First-principles data

LaSc₂Ga₂ (space group I4/mmm, tetragonal); r²SCAN; incompressibility 66 GPa